First-principles data

| compound | symmetry | case | theory | remark | result |
|---|---|---|---|---|---|
| Fe₃TiZr₂ | R-3m | - | LDA | - | density of states within about 0.2 eV of the Fermi level 0.955 states/eV per atom; spin polarisation near the Fermi level -7.08 % |
| BeCa₃N₂O | P4/mmm | - | GGA-PBEsol | - | lowest optical phonon at the zone centre (negative if imaginary) 126.0 cm⁻¹ |
| AgAu₂Zn | P4/mmm | - | r2SCAN+rVV10 | - | density of states within about 0.4 eV of the Fermi level 0.266 states/eV per atom |
| ZrIrZnIn | F-43m | - | PET-OMat-S (machine-learned potential) | - | lowest optical phonon at the zone centre (negative if imaginary) 96.09 cm⁻¹ |
| Nb₂Pt | P4/nmm | - | GGA-PBEsol | - | density of states within about 0.2 eV of the Fermi level 0.801 states/eV per atom; shear modulus (Hill average) 62.76 GPa; Young's modulus (Hill average) 171.7 GPa; elastic constant C11 279.9 GPa; elastic constant C12 198.0 GPa; elastic constant C13 160.2 GPa |
| Cd₃GaIn₂P₃Se₃ | Cm | (010)-plane biaxial strain: +1.6% | DD-r2SCANH | - | calculated band gap 1.42 eV |
| MgO₈Zn₇ | P3m1 | (0001)-plane biaxial strain: -1.5% | GGA-PBEsol | doubtful | mean electronic relative permittivity 4.752; long-wavelength refractive index (mean over directions) 2.180 |
| GeSc2STe3 | R3m | -1% biaxial strain in the (0001) plane | OFR2 | - | calculated band gap 0.00 eV |
| KNaTe | P-62m | - | DD-RSH-CAM | - | calculated band gap 2.37 eV |
| H₆PdPt | R-3 | - | HSE | without LO-TO splitting | top optical phonon 2109 cm⁻¹ |
| Ni₂Ta₅ | I4/mmm | at the lattice parameters of Ta₅Pd₂ | HSE | - | calculated band gap 0.00 eV |
| AsBiPSbSc₄ | P2/m | - | HSE | - | calculated band gap 0.00 eV |
| Mo₆TiW₄Zr | C2/m | - | r2SCAN+SOC | - | density of states within about 0.4 eV of the Fermi level 0.604 states/eV per atom |
| Al₂Nb₂Zr | P4/mbm | - | vdW-DF2 | - | volume 19.0 Å³ per atom |
| Cr₃Rb₃S₅Se | Cm | - | MACE-MPA-0 (machine-learned potential) | - | shear modulus (Hill average) 29.12 GPa; Young's modulus (Hill average) 73.83 GPa; highest zone-centre vibration of the computed cell 300.5 cm⁻¹; energy of mixing from RbCrSe2 and RbCrS2 in the R3m structure 3.125 meV/atom; Poisson's ratio (Hill average) 0.268; longitudinal speed of sound in a polycrystal 4.786 km/s |
| AlCuPtTi | F-43m | - | HSE | - | lowest optical phonon at the zone centre (negative if imaginary) 99.86 cm⁻¹ |